DFT results

| compound | space group | method | Voigt–Reuss–Hill shear modulus [GPa] | modulus of elasticity (Hill average) [GPa] | Hill-averaged Poisson ratio |
|---|---|---|---|---|---|
| Hf₃S₃Se₂Te | Cm | rVV10 | 21.06 | 52.21 | 0.240 |